Calculated properties

CCSD(T)//ωB97X-D3(BJ) gives gaseous SnCl(NH2)2 (name: diamidochlorotin) (remark: not checked against measurements) a vertical ionisation energy (VIE) of 8.02 eV, an adiabatic ionisation energy of 7.28 eV, an electron affinity (vertical) of 2.00 eV, an EA_ad of 2.82 eV and an anion VDE of 3.60 eV.